Computed values

Al(C2H5)I2 adsorbed on Al/Cu-terminated η2-CuAl(001) (axes b < c < a) | rev-vdW-DF2 | adsorption-induced change in zero-point energy: 0.01 eV | net Bader charge of the adsorbate: -0.31 e | ΔΦ (after minus before adsorption) at one adsorbate per 1.23 nm²: 0.22 eV | highest-frequency harmonic mode of the adsorbate: 2995 cm^-1
Ni(iPr-amd)2 adsorbed on Ni/Si-terminated NiSi(010) (axes b < a < c), iPr-amd: N,N'-diisopropylacetamidinate | rev-vdW-DF2 (remark: the surface itself rearranges) | adsorption-induced change in zero-point energy: 0.01 eV | net Bader charge of the adsorbate: -1.27 e | ΔΦ (after minus before adsorption) at one adsorbate per 1.73 nm²: -1.62 eV | highest-frequency harmonic mode of the adsorbate: 3080 cm^-1